Relaxed structures from a DFT study of Ni at the Σ5 (001) twist grain boundary in bcc Mo

They can include metastable forms and reference structures, such as a clean host or a free molecule. Learned potentials proposed many of the starting structures, and made any amorphous part.

A slab (163 Mo and 1 Ni atoms), relaxed in r2SCAN with the first 32 atoms held:
164
Lattice="9.9636 0 0 0 9.9636 0 0 0 38.3" pbc="T T F"
Mo 6.091 0.108 15.738
Mo 8.925 0.887 15.743
Mo 5.013 2.987 15.703
Mo 1.109 5.09 15.738
Mo 3.943 5.869 15.743
Mo 0.031 7.969 15.703
Mo 1.841 2.189 15.95
Mo 8.189 3.787 15.952
Mo 6.823 7.171 15.95
Mo 3.207 8.769 15.952
Mo 3.747 1.057 17.239
Mo 6.282 4.921 17.241
Mo 8.729 6.039 17.239
Mo 1.3 9.903 17.241
Mo 6.525 2.136 17.725
Mo 3.495 3.86 17.706
Mo 1.543 7.118 17.725
Mo 8.477 8.842 17.706
Mo 9.441 1.721 18.032
Mo 0.591 4.265 18.031
Mo 4.458 6.703 18.032
Mo 5.572 9.247 18.031
Mo 1.653 2.368 19.405
Mo 8.374 3.621 19.4
Mo 6.635 7.35 19.405
Mo 3.392 8.603 19.4
Mo 7.506 0.505 19.589
Mo 4.61 1.551 19.585
Mo 5.417 4.436 19.588
Mo 2.524 5.487 19.589
Mo 9.592 6.533 19.585
Mo 0.435 9.418 19.588
Mo 8.779 1.109 6.5
Mo 2.245 1.885 6.504
Mo 4.793 3.1 6.502
Mo 8.226 3.88 6.504
Mo 0.806 5.09 6.501
Mo 4.243 5.869 6.501
Mo 6.786 7.079 6.504
Mo 0.256 7.859 6.502
Mo 2.804 9.074 6.504
Mo 6.233 9.85 6.5
Mo 1.017 0.007 7.944
Mo 4.032 0.988 7.944
Mo 6.993 1.999 7.941
Mo 0.048 2.98 7.94
Mo 3.008 3.991 7.943
Mo 6.025 4.974 7.946
Mo 8.988 5.984 7.946
Mo 2.041 6.968 7.943
Mo 5.001 7.979 7.94
Mo 8.02 8.959 7.941
Mo 6.013 0.001 9.538
Mo 8.999 0.994 9.538
Mo 2.028 1.992 9.55
Mo 5.012 2.988 9.534
Mo 8.007 3.983 9.549
Mo 1.026 4.986 9.538
Mo 4.023 5.973 9.538
Mo 7.006 6.976 9.549
Mo 0.037 7.971 9.534
Mo 3.021 8.967 9.55
Mo 4.015 0.996 11.11
Mo 7.005 1.994 11.098
Mo 0.034 2.988 11.098
Mo 3.024 3.982 11.099
Mo 6.017 4.98 11.109
Mo 8.995 5.979 11.109
Mo 2.025 6.977 11.099
Mo 5.015 7.971 11.098
Mo 8.008 8.964 11.098
Mo 1.034 9.962 11.11
Mo 6.013 0.007 12.674
Mo 9 0.988 12.675
Mo 2.018 1.996 12.721
Mo 5.014 2.99 12.665
Mo 8.016 3.981 12.721
Mo 1.026 4.992 12.673
Mo 4.023 5.967 12.674
Mo 6.996 6.978 12.721
Mo 0.035 7.969 12.665
Mo 3.032 8.963 12.721
Mo 7.006 2.013 14.229
Mo 0.034 2.988 14.222
Mo 3.026 3.965 14.23
Mo 2.024 6.994 14.23
Mo 5.016 7.972 14.222
Mo 8.007 8.947 14.229
Mo 1.073 0.007 14.261
Mo 3.976 0.988 14.26
Mo 6.051 4.991 14.26
Mo 8.961 5.968 14.259
Mo 2.521 0.504 21.053
Mo 9.5 1.537 21.056
Mo 6.526 2.493 21.065
Mo 3.5 3.495 21.065
Mo 0.528 4.454 21.055
Mo 7.504 5.486 21.051
Mo 4.518 6.517 21.055
Mo 1.544 7.475 21.065
Mo 8.481 8.478 21.065
Mo 5.509 9.437 21.055
Mo 1.528 2.488 22.625
Mo 8.5 3.502 22.625
Mo 6.51 7.469 22.621
Mo 3.517 8.483 22.622
Mo 7.503 0.505 22.658
Mo 4.516 1.502 22.661
Mo 5.509 4.489 22.658
Mo 2.521 5.485 22.662
Mo 9.499 6.483 22.658
Mo 0.527 9.472 22.661
Mo 2.522 0.502 24.2
Mo 9.496 1.504 24.2
Mo 6.511 2.498 24.194
Mo 3.517 3.493 24.206
Mo 0.528 4.49 24.199
Mo 7.503 5.484 24.198
Mo 4.514 6.487 24.197
Mo 1.529 7.48 24.195
Mo 8.499 8.473 24.204
Mo 5.512 9.471 24.197
Mo 7.502 0.505 25.801
Mo 4.519 1.506 25.806
Mo 1.527 2.496 25.796
Mo 8.499 3.488 25.799
Mo 5.51 4.49 25.8
Mo 2.515 5.487 25.808
Mo 9.501 6.484 25.8
Mo 6.509 7.478 25.773
Mo 3.517 8.473 25.793
Mo 0.533 9.472 25.806
Mo 9.499 1.507 27.348
Mo 6.509 2.497 27.319
Mo 0.536 4.487 27.349
Mo 7.513 5.478 27.345
Mo 4.508 6.473 27.342
Mo 1.526 7.479 27.319
Mo 8.506 8.484 27.344
Mo 5.5 9.48 27.341
Mo 2.515 0.508 27.351
Mo 3.517 3.488 27.351
Mo 6.507 7.478 28.889
Mo 7.484 0.527 28.969
Mo 4.502 1.525 28.994
Mo 1.526 2.494 28.95
Mo 8.517 3.471 28.994
Mo 5.532 4.468 28.97
Mo 2.5 5.47 28.995
Mo 9.522 6.502 28.972
Mo 3.495 8.457 28.969
Mo 0.551 9.485 28.994
Mo 6.509 2.497 30.329
Mo 1.529 7.48 30.329
Mo 2.662 0.508 30.407
Mo 9.502 1.368 30.403
Mo 3.518 3.628 30.405
Mo 0.391 4.487 30.406
Mo 7.511 5.62 30.417
Mo 4.647 6.479 30.415
Mo 8.368 8.481 30.418
Mo 5.504 9.341 30.416
Ni 1.529 2.498 31.442
Mo 6.506 7.482 31.812

A slab (164 Mo and 1 Ni atoms), relaxed in r2SCAN with the first 32 atoms held:
165
Lattice="9.9636 0 0 0 9.9636 0 0 0 38.3" pbc="T T F"
Mo 6.091 0.108 15.738
Mo 8.925 0.887 15.743
Mo 5.013 2.987 15.703
Mo 1.109 5.09 15.738
Mo 3.943 5.869 15.743
Mo 0.031 7.969 15.703
Mo 1.841 2.189 15.95
Mo 8.189 3.787 15.952
Mo 6.823 7.171 15.95
Mo 3.207 8.769 15.952
Mo 3.747 1.057 17.239
Mo 6.282 4.921 17.241
Mo 8.729 6.039 17.239
Mo 1.3 9.903 17.241
Mo 6.525 2.136 17.725
Mo 3.495 3.86 17.706
Mo 1.543 7.118 17.725
Mo 8.477 8.842 17.706
Mo 9.441 1.721 18.032
Mo 0.591 4.265 18.031
Mo 4.458 6.703 18.032
Mo 5.572 9.247 18.031
Mo 1.653 2.368 19.405
Mo 8.374 3.621 19.4
Mo 6.635 7.35 19.405
Mo 3.392 8.603 19.4
Mo 7.506 0.505 19.589
Mo 4.61 1.551 19.585
Mo 5.417 4.436 19.588
Mo 2.524 5.487 19.589
Mo 9.592 6.533 19.585
Mo 0.435 9.418 19.588
Mo 8.78 1.109 6.5
Mo 2.246 1.884 6.504
Mo 4.793 3.099 6.502
Mo 8.227 3.88 6.504
Mo 0.807 5.091 6.501
Mo 4.243 5.868 6.501
Mo 6.787 7.078 6.504
Mo 0.257 7.859 6.502
Mo 2.804 9.074 6.504
Mo 6.233 9.85 6.5
Mo 1.017 0.007 7.944
Mo 4.032 0.987 7.944
Mo 6.994 1.999 7.941
Mo 0.048 2.98 7.94
Mo 3.009 3.99 7.943
Mo 6.025 4.974 7.946
Mo 8.988 5.984 7.946
Mo 2.041 6.968 7.943
Mo 5.002 7.979 7.94
Mo 8.02 8.959 7.941
Mo 6.014 0.001 9.538
Mo 8.999 0.994 9.538
Mo 5.012 2.988 9.534
Mo 8.007 3.983 9.549
Mo 1.026 4.986 9.538
Mo 4.024 5.973 9.538
Mo 7.006 6.976 9.549
Mo 0.038 7.971 9.534
Mo 2.029 1.992 9.55
Mo 3.021 8.967 9.55
Mo 4.015 0.996 11.111
Mo 7.005 1.994 11.098
Mo 0.035 2.988 11.098
Mo 3.024 3.982 11.099
Mo 6.018 4.98 11.109
Mo 8.996 5.979 11.109
Mo 2.026 6.977 11.099
Mo 5.015 7.97 11.098
Mo 8.008 8.964 11.098
Mo 1.034 9.962 11.111
Mo 6.013 0.007 12.674
Mo 9 0.988 12.675
Mo 2.018 1.996 12.721
Mo 5.014 2.99 12.665
Mo 8.016 3.981 12.721
Mo 1.026 4.992 12.673
Mo 4.023 5.967 12.674
Mo 6.997 6.978 12.721
Mo 0.035 7.969 12.665
Mo 3.032 8.962 12.721
Mo 7.007 2.013 14.229
Mo 0.034 2.987 14.222
Mo 3.026 3.965 14.23
Mo 2.024 6.994 14.23
Mo 5.016 7.972 14.222
Mo 8.007 8.947 14.229
Mo 1.073 0.006 14.261
Mo 3.977 0.988 14.26
Mo 6.051 4.99 14.26
Mo 8.961 5.968 14.259
Mo 2.522 0.504 21.053
Mo 9.501 1.538 21.057
Mo 6.526 2.495 21.068
Mo 3.499 3.497 21.067
Mo 0.527 4.457 21.056
Mo 7.504 5.486 21.054
Mo 4.519 6.518 21.056
Mo 1.545 7.476 21.069
Mo 8.482 8.479 21.064
Mo 5.511 9.438 21.057
Mo 1.529 2.488 22.619
Mo 8.499 3.503 22.624
Mo 6.51 7.472 22.622
Mo 3.517 8.486 22.618
Mo 7.504 0.506 22.657
Mo 4.519 1.504 22.659
Mo 5.51 4.492 22.655
Mo 2.521 5.488 22.66
Mo 9.499 6.483 22.655
Mo 0.526 9.473 22.658
Mo 2.521 0.504 24.197
Mo 9.495 1.509 24.203
Mo 6.511 2.5 24.201
Mo 3.517 3.491 24.206
Mo 0.529 4.492 24.198
Mo 7.502 5.486 24.198
Mo 4.516 6.487 24.2
Mo 1.53 7.482 24.199
Mo 8.5 8.475 24.202
Mo 5.512 9.473 24.201
Mo 7.502 0.511 25.794
Mo 4.524 1.505 25.8
Mo 1.531 2.497 25.782
Mo 8.499 3.491 25.802
Mo 5.513 4.496 25.796
Mo 2.519 5.491 25.805
Mo 9.501 6.482 25.795
Mo 6.509 7.485 25.781
Mo 3.512 8.478 25.791
Mo 0.527 9.472 25.801
Mo 2.518 0.493 27.345
Mo 6.505 2.504 27.333
Mo 3.528 3.492 27.35
Mo 0.529 4.505 27.341
Mo 7.498 5.482 27.342
Mo 4.505 6.483 27.345
Mo 1.534 7.478 27.32
Mo 8.515 8.476 27.343
Mo 9.49 1.505 27.363
Mo 5.51 9.486 27.352
Mo 7.484 0.506 28.933
Mo 1.532 2.505 28.902
Mo 6.511 7.493 28.9
Mo 4.52 1.529 28.982
Mo 8.491 3.472 29.001
Mo 5.527 4.508 28.98
Mo 2.511 5.492 28.989
Mo 9.508 6.485 28.963
Mo 3.511 8.456 28.978
Mo 0.549 9.471 28.984
Mo 1.474 7.481 30.32
Mo 2.525 0.628 30.416
Mo 6.503 2.532 30.379
Mo 3.425 3.511 30.416
Mo 0.541 4.357 30.422
Mo 7.484 5.607 30.418
Mo 4.645 6.51 30.422
Mo 8.465 8.442 30.437
Mo 5.479 9.402 30.446
Mo 9.603 1.512 30.51
Ni 7.554 0.52 31.487
Mo 1.527 2.505 31.814
Mo 6.555 7.568 31.793
